Computed values

formula	case	method	remark	result
isolated neutral F–Rb atom pair	lowest state found, referenced to the free atoms	scalar-relativistic LDA	not checked against measurements	E_int at R = 0.15 Å 10991.5 eV; E_int at R = 0.2 Å 6418.6 eV; E_int at R = 0.25 Å 4088.8 eV; E_int at R = 0.3 Å 2690.1 eV; E_int at R = 0.35 Å 1830.1 eV; E_int at R = 0.4 Å 1286.3 eV
an isolated pair of neutral B and I atoms	lowest electronic state found, relative to the separate atoms	scalar-relativistic CCSD(T)	not checked against measurements	E_int at R = 0.2 Å 5132.9 eV; E_int at R = 0.25 Å 3210.9 eV; E_int at R = 0.3 Å 2117.6 eV; E_int at R = 0.35 Å 1471.6 eV; E_int at R = 0.4 Å 1067.7 eV; E_int at R = 0.45 Å 796.4 eV